First-principles data

α-cristobalite SiO2(101) with 4.9 single silanols per nm², C atom (in C12H29HfO4; bonded to H, O and 2 C; C-O 1.46 Å, C-C 1.51 to 1.52 Å) of reacted Hf(OiPr)4 (turned into C12H29HfO4 (with H from the slab, on O)), coverage 0.61 per nm² / HSE06 ΔSCF on r2SCAN+rVV10 geometries (remark: its lab check passed, but had no case like this; other products may be lower) / core-level C 1s binding energy (from the vacuum level of the adsorbate-free surface, calibrated to one measured line) 292.15 eV